Calculated properties

compound; symmetry; system; functional; highest PBEsol+U+V on-site magnetic moment [Bohr magnetons]
V3MoO6; R3, No. 146; element: V; PBEsol+U+V (U and V by linear response); 1.65